[GGA-PBEsol] Co8 Fe3 Pd2 [No. 12]: density = 9.600 g/cm³, mean distance to the nearest neighbour = 2.432 Å, lattice constant a = 14.83 Å, lattice constant b = 3.557 Å, lattice constant c = 5.605 Å, β of the conventional cell = 94.79 °
[HSE] Pb4 S3 Se2 Sr1 [No. 71]: density = 6.954 g/cm³, mean distance to the nearest neighbour = 3.008 Å, lattice constant a = 4.294 Å, lattice constant b = 6.060 Å, lattice constant c = 21.48 Å, mean distance from Se to its 6 nearest neighbours = 3.063 Å
[GGA-PBEsol] TiNb5Co16Al2 [Fmmm]: density = 8.823 g/cm³, mean distance to the nearest neighbour = 2.496 Å, lattice constant a = 6.992 Å, lattice constant b = 7.296 Å, lattice constant c = 22.27 Å, mean distance from Ti to its 12 nearest neighbours = 2.524 Å
[GGA-PBEsol] Co3NiCu10 [C2]: density = 9.350 g/cm³, mean distance to the nearest neighbour = 2.463 Å, lattice constant a = 4.351 Å, lattice constant b = 17.50 Å, lattice constant c = 4.351 Å, β of the conventional cell = 111.0 °
[HSE] Cl3 Cr1 F3 La1 [No. 42]: density = 2.942 g/cm³, mean distance to the nearest neighbour = 2.120 Å, lattice constant a = 8.320 Å, lattice constant b = 10.25 Å, lattice constant c = 9.380 Å, mean distance from F to its nearest neighbour = 1.917 Å
[r²SCAN] Hf1 Pd8 Pt4 Zr3 [No. 139]: density = 13.48 g/cm³, mean distance to the nearest neighbour = 2.809 Å, lattice constant a = 7.959 Å, lattice constant c = 8.102 Å, mean distance from Hf to its 12 nearest neighbours = 2.825 Å, mean distance from Zr to its 12 nearest neighbours = 2.833 Å
[r²SCAN] PbSiGe3O9 [P-6c2]: density = 5.354 g/cm³, mean distance to the nearest neighbour = 1.812 Å, lattice constant a = 6.590 Å, lattice constant c = 9.849 Å, mean distance from Si to its 4 nearest neighbours = 1.783 Å, mean distance from Ge to its 4 nearest neighbours = 1.747 Å
[r²SCAN] Al2 Ga2 Rh1 Ru3 Ta4 [No. 44]: density = 12.11 g/cm³, mean distance to the nearest neighbour = 2.583 Å, lattice constant a = 4.429 Å, lattice constant b = 10.69 Å, lattice constant c = 7.666 Å, mean distance from Rh to its 11 nearest neighbours = 2.764 Å
[r²SCAN] BaSr3Au4Sn2 [C2]: density = 8.377 g/cm³, mean distance to the nearest neighbour = 3.023 Å, lattice constant a = 8.000 Å, lattice constant b = 9.260 Å, lattice constant c = 8.004 Å, β of the conventional cell = 107.6 °
[GGA-PBEsol] Fe1 Mn3 Ni3 Pt1 [No. 6]: density = 10.39 g/cm³, mean distance to the nearest neighbour = 2.440 Å, lattice constant a = 5.009 Å, lattice constant b = 4.089 Å, lattice constant c = 5.022 Å, β of the conventional cell = 113.1 °
[HSE] Al4 As6 Ga1 In1 [No. 8]: density = 4.330 g/cm³, mean distance to the nearest neighbour = 2.465 Å, lattice constant a = 21.10 Å, lattice constant b = 4.062 Å, lattice constant c = 7.042 Å, β of the conventional cell = 109.5 °
[r²SCAN] Mo1 N4 Ta4 W3 [No. 107]: density = 15.86 g/cm³, mean distance to the nearest neighbour = 2.198 Å, lattice constant a = 4.363 Å, lattice constant c = 15.70 Å, mean distance from Mo to its nearest neighbour = 2.192 Å, mean distance from W to its nearest neighbour = 2.194 Å
[GGA-PBEsol] S1 Se1 Te2 Zn4 [No. 8]: density = 5.374 g/cm³, mean distance to the nearest neighbour = 2.441 Å, lattice constant a = 15.16 Å, lattice constant b = 4.096 Å, lattice constant c = 7.053 Å, β of the conventional cell = 117.7 °
[HSE] Ga4 P3 Sb1 [No. 186]: density = 4.608 g/cm³, mean distance to the nearest neighbour = 2.404 Å, lattice constant a = 7.929 Å, lattice constant c = 6.532 Å, mean distance from P to its 4 nearest neighbours = 2.386 Å, mean distance from Sb to its 4 nearest neighbours = 2.594 Å
[GGA-PBEsol] Ge2 Pb1 Si1 Sn4 [No. 8]: density = 5.837 g/cm³, mean distance to the nearest neighbour = 2.643 Å, mean distance from Si to its 4 nearest neighbours = 2.668 Å, mean distance from Pb to its 4 nearest neighbours = 2.747 Å
[r²SCAN] CsKAu2 [P4/mmm]: density = 6.670 g/cm³, mean distance to the nearest neighbour = 3.577 Å, mean distance from Cs to its 8 nearest neighbours = 3.577 Å, mean distance from K to its 8 nearest neighbours = 3.577 Å
[r²SCAN] N1 P7 Sn4 [No. 146]: density = 4.927 g/cm³, mean distance to the nearest neighbour = 2.195 Å, lattice constant a = 8.726 Å, lattice constant c = 10.82 Å, mean distance from N to its nearest neighbour = 1.695 Å, mean distance from P to its nearest neighbour = 2.062 Å
[HSE] In6 S12 Se2 Te1 [No. 87]: density = 4.157 g/cm³, mean distance to the nearest neighbour = 2.502 Å, lattice constant a = 7.291 Å, lattice constant c = 20.43 Å, mean distance from Te to its 4 nearest neighbours = 2.670 Å, mean distance from Se to its 4 nearest neighbours = 2.525 Å
[GGA-PBEsol] ZrOs3B2 [P6/mmm]: density = 14.90 g/cm³, mean distance to the nearest neighbour = 2.289 Å, lattice constant a = 5.466 Å, lattice constant c = 2.943 Å, mean distance from Os to its 4 nearest neighbours = 2.158 Å
[r²SCAN] Nb3 Ta1 Zn12 [No. 187]: density = 8.358 g/cm³, mean distance to the nearest neighbour = 2.710 Å, lattice constant a = 5.660 Å, lattice constant c = 8.908 Å, mean distance from Ta to its 12 nearest neighbours = 2.841 Å, mean distance from Nb to its 12 nearest neighbours = 2.843 Å
[HSE] Mo1 N12 W1 Zr6 [No. 8]: density = 6.695 g/cm³, mean distance to the nearest neighbour = 1.973 Å, lattice constant a = 10.90 Å, lattice constant b = 8.553 Å, lattice constant c = 5.296 Å, β of the conventional cell = 90.14 °
[r²SCAN] Ge1 La2 Pt2 Si3 [No. 38]: density = 8.553 g/cm³, mean distance to the nearest neighbour = 2.647 Å, lattice constant a = 4.307 Å, lattice constant b = 4.360 Å, lattice constant c = 17.06 Å, mean distance from Ge to its 3 nearest neighbours = 2.512 Å
[r²SCAN] Ba3 Ca1 Cu2 Pt6 [No. 160]: density = 11.99 g/cm³, mean distance to the nearest neighbour = 2.851 Å, lattice constant a = 5.659 Å, lattice constant c = 26.21 Å, mean distance from Ca to its 16 nearest neighbours = 3.266 Å, mean distance from Ba to its 16 nearest neighbours = 3.304 Å
[r²SCAN] Au1 Cu4 Sn1 [No. 5]: density = 11.07 g/cm³, mean distance to the nearest neighbour = 2.629 Å, lattice constant a = 8.069 Å, lattice constant b = 4.744 Å, lattice constant c = 5.255 Å, β of the conventional cell = 121.8 °